First-principles data

The initial uptake of tricarbonyl(2,3-dimethylbutadiene)ruthenium after the inhibitor (dimethylamino)trimethylsilane (100 Pa; a layer with a one-molecule gap in each cell wherever it stays) on clean Ru(0001) compared with amorphous SiO2 with an OH density of 4.1 nm⁻² (precursor at 10 Pa) was studied in transition-state theory on optB88-vdW//r2SCAN+rVV10 (no better than guessing on published processes) (remark: r2SCAN+rVV10 missed its lab check on sticking probabilities; first steps on ideal surfaces, not a film's selectivity; one patch of a glass that a learned potential made; the slab has a lower form; this approach missed its lab check on selectivity; uptake on Ru(0001) may be too high; uptake on SiO2 is rough), where its log10 of the uptake rate on Ru(0001) over that on SiO2 (150 °C) equals 23.7.